Simulation summary

Sc3IrCuNiAl3 in P-62m, hexagonal was studied in SOGGA, where its energy of formation equals -0.62 eV/atom.

CaMnO3 in Cmcm was studied in DFT (PBEsol) (remark: doubtful), where its hole mass (harmonic mean over directions) equals 3.259 m_e.

Within hybrid DFT (HSE06), GeSi7 in R-3m, rhombohedral (biaxially strained by +0.8% in the (0001) plane) is found to have a density of states within about 0.2 eV of the Fermi level of 0.370 states/eV per atom, an energy relative to the unstrained cell of 1.419 meV/atom and a mean in-plane stress, positive in tension of 1.298 GPa.

NbSn2S4Se2 in P3m1, trigonal (cell parameters taken from NbMo2S4Se2) was studied in r2SCAN+D3(BJ), where its density of states within about 0.2 eV of the Fermi level equals 0.355 states/eV per atom.

TaNi3Ge2 in P63/mmc was studied in TPSS, where its density of states within about 0.4 eV of the Fermi level equals 0.568 states/eV per atom.

Within PET-MAD-S 1.6 (machine-learned potential), Ni6CuAgGa4 in I4/mmm, tetragonal (remark: doubtful: it relaxed to a cell whose proportions differ from the given one's by over 8%) is found to have a volume of 12.1 Å³/atom.

Sn3As4 in P-43m, cubic was studied in DFT (r2SCAN) (remark: without LO-TO splitting), where its top optical phonon equals 224 cm-1.

Within r2SCAN+rVV10, C6Br6 in P2_1/c, monoclinic is found to have a computed band gap of 2.55 eV.

Within optPBE-vdW, NbV4Rh5 in P4/mmm (+2.4% uniaxial strain along [100]) is found to have a density of states within about 0.2 eV of the Fermi level of 1.136 states/eV per atom.

PdTe5 in C2/m was studied in MN12-SX, where its computed band gap equals 0.00 eV.

Within DFT (PBEsol), RhCu2Al4 in C2/m, monoclinic is found to have a volume of 13.8 Å³/atom.

CrAlF6 in P4/mmm, tetragonal (parallel (FM) spin order) was studied in hybrid DFT (HSE06), where its net moment equals 0.38 μB/atom.

FeSi in Pm-3m, cubic ((111) biaxial strain, ε_∥ = +1.5%, ε_⊥ = 0) was studied in r2SCAN+rVV10, where its energy relative to the unstrained cell equals 8.158 meV/atom and its mean in-plane stress, positive in tension equals 8.391 GPa.

Within rev-vdW-DF2, FeTe3 in P2_1/m, monoclinic is found to have a lattice constant a of 6.255 Å, a lattice constant b of 3.519 Å, a lattice constant c of 9.385 Å, a density of 7.381 g/cm³, a mean distance to the nearest neighbour of 2.630 Å and a β of the conventional cell of 107.2 °.

Within MACE-MPA-0 (machine-learned potential), V4FeZn in P4/mmm, tetragonal (remark: without LO-TO splitting) is found to have a top optical phonon of 251 cm-1.

Within DFT (r2SCAN), CuInSe2 in R-3m, rhombohedral is found to have a density of states within about 0.4 eV of the Fermi level of 0.410 states/eV per atom.